GGA-PBEsol gives the Sc-Zr-Mg compound Sc<sub>2</sub>ZrMg [Pmmm, #47] (remark: doubtful: the average over energy may be far from the value at the Fermi level itself, and can even change the other way) a D(E) averaged from about 0.2 eV below to about 0.2 eV above E<sub>F</sub> of 1.538 states/eV per atom.

optPBE-vdW predicts that Si<sub>5</sub>C [P3m1, #156] (-1.6% biaxial strain in the (0001) plane) has a D(E) averaged from about 0.2 eV below to about 0.2 eV above E<sub>F</sub> of 0.099 states/eV per atom, an elastic strain energy of 5.906 meV per atom and a mean in-plane stress σ<sub>∥</sub> (positive = tensile) of -3.307 GPa.

r²SCAN predicts that lutetium titanium indium carbide (LuTi<sub>2</sub>InC) [P4/mmm, #123] has a D(E) averaged from about 0.2 eV below to about 0.2 eV above E<sub>F</sub> of 0.692 states/eV per atom.

r²SCAN gives kotulskite (PdTe) [P63/mmc] (+0.5% biaxial strain in the (0001) plane) a D(E) averaged from about 0.2 eV below to about 0.2 eV above E<sub>F</sub> of 0.516 states/eV per atom, an average Fermi velocity of 5.810 10⁵ m/s, an elastic strain energy of 0.513 meV per atom and a mean in-plane stress σ<sub>∥</sub> (positive = tensile) of 0.794 GPa.